Simulation summary

Task: estimate the DFT-r2SCAN result for dilute-limit Sn incorporation in NbRuP (Pnma) (remark: it replaces P; with a chemical potential of -2.17 eV for the replaced atom).
Answer: enthalpy of dissolution of the solute from its elemental form 1.18 eV

Task: estimate the r2SCAN with HSE06 band edges result for an interstitial H atom in Al₂Si₂O₇ (C2/m) (in the growth regime where the defect forms most readily) (remark: The perfect crystal gains by a distortion that a defect or a carrier set off in another calculation, so it is probably unstable at 0 K, and these numbers are for the undistorted form).
Answer: defect formation energy at mid-gap 0.75 eV

Task: estimate the r2SCAN with HSE06 band edges result for a N vacancy defect in Hf₂(CN₂)N₂ (P3̄m1) (Wyckoff 2d, x = 1/3, y = 2/3, z = 0.61, equilibrium with the decomposition phases) (remark: further charges may be stable).
Answer: defect formation energy at mid-gap 2.60 eV

Task: estimate the DFT-r2SCAN result for Fe₂Pt₃(100) (Fdd2) (outermost layer Pt, subsurface Fe).
Answer: γ_surf 1.70 J/m²

Task: estimate the RPA+ on r2SCAN's orbitals result for Be interstitial migration in monoclinic HfO₂ (q=+2) (remark: this method missed its lab check).
Answer: energy barrier to migration along [0 0 1] 0.64 eV

Q: What does DFT-r2SCAN give for V migration by the vacancy mechanism in TiSi2 (Fddd) (C54, on Ti's site, paired with a vacancy of Ti)?
A: The migration energy (E_m) parallel to [0 1 1] is 4.16 eV, the highest transition-state energy among solute hops is 4.16 eV and the upper-bound migration barrier for 3D percolation is 4.53 eV.

Q: What does DFT-r2SCAN give for a neutral Ti vacancy defect in Ti₃Zn₃N (Fd3̄m) (Ti-rich regime)?
A: The E_f is 3.11 eV.

Task: estimate the DFT-r2SCAN result for RhH(110) (Fm3̄m) (outermost layer RhH, subsurface RhH).
Answer: γ_surf 1.73 J/m²

Task: estimate the DFT-r2SCAN result for the complex formed by a Nb atom occupying a Zr lattice site and a native O interstitial in baddeleyite (ZrO₂).
Answer: metastable E(-/0) - E_VBM 1.09 eV

Task: estimate the r2SCAN with HSE06 band edges result for a F atom occupying an O lattice site in Y₃ScO₆ (R3̄) (18f site at (0.03, 0.21, 0.4)).
Answer: ZPL position for hole capture by a center of charge 0 5.15 eV, lattice reorganization energy λ (h⁺ capture, initial q = 0) 1.20 eV, mean phonon energy ħω for hole capture at q = 0 54 meV, HR factor S, lower limit (h⁺ capture, charge state 0) 22.2, classical barrier height E_b for nonradiative h⁺ capture at q = 0 3.26 eV and peak photon energy emitted if hole capture by the 0 charge state is radiative 3.95 eV

Task: estimate the DFT-r2SCAN result for cubic antiperovskite Ca₃GeO(110) (outermost layer half a layer of Ca, subsurface CaGeO, from the bulk band edges) (remark: The ionisation energy lies outside the usual range, so it may be wrong).
Answer: ionization potential (IP) 1.61 eV

Task: estimate the DFT-HSE06 result for an interstitial Li atom in IrF₃ (R3̄c) (remark: further charges may be stable).
Answer: E(0/+) - E_VBM 2.29 eV and E_CBM - E(0/+) 0.94 eV

Q: What does r2SCAN+rVV10 with HSE06 band edges give for Ni on In's site in Ag2InAlTe4 (I-4)?
A: The spectral width of the emission at T = 300 K (e⁻ capture, initial q = 0) is 0.21 eV.

Task: estimate the DFT-HSE06 result for a La atom occupying a Hg lattice site in CuHg₂BS₄ (I4̄) (2c (0, 0.5, 0.25)).
Answer: E(0/+) - E_VBM 1.25 eV and E_CBM - E(0/+) 0.00 eV

Q: What does DFT-HSE06 give for InCrO₄F(201̄) (C2/m) (outermost layer O, subsurface F, from the bulk band edges)?
A: The ionization potential (IP) is 9.17 eV.

Q: What does r2SCAN+U give for Fe₂TeO₆(100) (P4₂/mnm) (outermost layer 3 O, subsurface Fe₂Te)?
A: The magnetic moment within the atomic spheres of the uppermost Fe atoms is 3.72 μB.

Task: estimate the DFT-r2SCAN result for a dilute Si solute in YbAuIn (P-62m) (remark: it replaces Au; with a chemical potential of -1.16 eV for the replaced atom).
Answer: enthalpy of dissolution of the solute from its elemental form -0.46 eV

Q: What does DFT-r2SCAN give for the (100) surface of TiNbN2 (P4/mmm) (ending in half a plane of NbN over TiN)?
A: The shift of the outer Nb atoms toward the vacuum, relative to the slab midplane is -0.29 Å and the shift of the outer N atoms toward the vacuum, relative to the slab midplane is -0.09 Å.

Q: What does DFT-r2SCAN give for the (11-21) surface of NiPdAs (P-62m) (ending in NiAs over Pd)?
A: The work function is 4.91 eV.

Task: estimate the DFT-r2SCAN result for the (100) surface of LiSr4B3N6 (Im-3m) (ending in half a plane of Sr over N) (remark: The ionisation energy lies outside the usual range, so it may be wrong).
Answer: shift of the outer Sr atoms toward the vacuum, relative to the slab midplane -0.35 Å

Task: estimate the r2SCAN+U result for Nb₉WO₂₅(001) (C2) (outermost layer O, subsurface NbO and O and, on the other side, outermost layer O, subsurface O).
Answer: mean surface energy γ 1.16 J/m² and half the trace of the mean surface stress tensor (tensile positive) 0.6 N/m

Task: estimate the PBE0 result for the complex formed by a Zr atom occupying a Si lattice site and an interstitial F atom in α-quartz SiO₂ (P3₂21) (remark: Zr_Si–F_i(+1) can rearrange into a lower defect; Zr_Si–F_i can rearrange into a lower defect; the host may rearrange around Zr_Si–F_i(+1); F_i(+1) can rearrange into a lower defect; F_i can rearrange into a lower defect).
Answer: association energy (Zr_Si× + Fᵢ• ⇌ (Zr_Si–Fᵢ)•, energy cost of separating the pair) 0.83 eV

Q: What does DFT-r2SCAN give for NdRu₂Ge₂(001) (I4/mmm) (outermost layer half a layer of Nd, subsurface Ge)?
A: The work function is 2.41 eV.

Task: estimate the r2SCAN+rVV10 result for Mg₄MnTe₄Se(132) (I4̄) (outermost layer Mg, subsurface Mg₂MnTe₄Se, from the bulk band edges).
Answer: electron affinity 3.33 eV